Computed values

compound & case & method & remark & result \\
\hline
three-pulse thermal ALD process for CoSi₂ with CoH(PF₃)₄ first, SiHCl₃ second and H₂ third on Co- and Si-co-terminated CoSi₂(110) & doses: 10 Pa for 2 s then 100 Pa for 10 s then 100 Pa for 10 s, with 5 s purges & a mean-field microkinetic model on RPBE//rev-vdW-DF2 (worse than guessing on published processes) & this model missed its lab check; growth from the precursor alone may be false; some by-products' volatility is assumed; no growth of CoSi2; that may be false, as this functional puts deposition too far uphill & net areal density of Co atoms added per cycle at 100 °C 0.00 atoms/nm²; net areal density of Si atoms added per cycle at 100 °C 0.00 atoms/nm² \\
thermal ALD of Co on Co(0001) using Co₂(CO)₈ and HCHO & doses: 10 Pa for 2 s then 100 Pa for 10 s, with 5 s purges & a mean-field microkinetic model on rev-vdW-DF2 (worse than guessing on published processes) & this model missed its lab check; may miss an oxide, with no Hubbard U; the model has no sink for the precursor's carbon, so any that stays limits growth; saturation is unsure, as dense layers rebuild the surface; no growth of Co, with solid C favoured; that may be false, as this functional puts deposition too far uphill; a gap in growth may be false, as a full layer can jam in the model & net areal density of Co atoms added per cycle at 400 °C 0.00 atoms/nm² \\